crystal	symmetry	method	remark	result
NiRhCu2	P4mm	r²SCAN	-	slope of ln(magnetic moment) vs. ln(volume) 1.17; bulk modulus under hydrostatic loading 192 GPa
Na3Y2MoO6	C2/m	r²SCAN+U	-	4d orbital population per Y atom (occupied states) 1.3; band center ε_4d − E_VBM of occupied Y states -3.47 eV; 4d orbital population per Mo atom (occupied states) 4.1; band center ε_4d − E_VBM of occupied Mo states -2.48 eV; 2p orbital population per O atom (occupied states) 5.1; band center ε_2p − E_VBM of occupied O states -2.89 eV
rhombohedral Mg4TiTa3N8	R-3m, #166	r²SCAN	-	average volume of magnesium atoms by Bader partitioning 4.6 Å3; average volume of titanium atoms by Bader partitioning 7.8 Å3; average volume of tantalum atoms by Bader partitioning 10.1 Å3; average volume of nitrogen atoms by Bader partitioning 13.4 Å3
tetragonal NdCuOSe	P4/nmm, #129	r²SCAN	4f levels left out	convex hull distance ΔE_hull 0.0 meV per atom; density ρ 7.17 g/cc
SrOsO3	C2/m	r²SCAN	-	effective mass of holes at 14° to the c-axis 5.2 m₀; hole eff. mass (b direction) 8.3 m₀; effective hole mass along a direction tilted 14° from the normal to the b–c plane 13 m₀
Sr2InGeSe5	Cmc21	r²SCAN+rVV10	-	bulk modulus B0 44 GPa
Au3GeSb2	I4/mmm	r²SCAN	-	imaginary part of the dielectric constant due to interband transitions at 0.5 eV 78; imaginary part of the dielectric constant due to interband transitions at 0.75 eV 115; imaginary part of the dielectric constant due to interband transitions at 1 eV 57; imaginary part of the dielectric constant due to interband transitions at 1.25 eV 36; imaginary part of the dielectric constant due to interband transitions at 1.5 eV 29; imaginary part of the dielectric constant due to interband transitions at 2 eV 20
orthorhombic BaCu2Si	Pmmn, #59	r²SCAN	-	formation energy -0.29 eV/atom